B3LYP-D4/C-PCM run on second transition state in the aqueous oxidation of the Si-H bond of Si(OSiH3)2(SiH3)-H (a cluster model of silicon's native oxide) by H2SO5, 3 further explicit waters, etchant at 1 mol/L, its parts already together, multistep oxidation; at this point: H-O forms, Si-H breaks, O-O breaks and 3 H transfers finished: interatomic distance r(Si-H) for the bond to the departing group = 1.578 Å, absolute value of the imaginary frequency = 469 cm^-1
ωB97X-D3(BJ) run on formation of Si(CH3)3(N(CH3)2) and AlH(CH3)2 by gas-phase ligand metathesis of SiH(CH3)2(N(CH3)2) with Al(CH3)3 finished: d(Si-H) for the reacting bond of reactant 1 = 1.49 Å, Si–H Mayer bond order in the first reactant (reacting bond) = 0.94, Si partial charge in the first reactant (Hirshfeld scheme) = 0.39 e, d(Al–C) of the reacting bond in the second reactant = 1.96 Å, Mayer bond order of the reacting Al-C bond in the second reactant = 1.05, charge on the aluminum centre in the second reactant by Hirshfeld partitioning = 0.59 e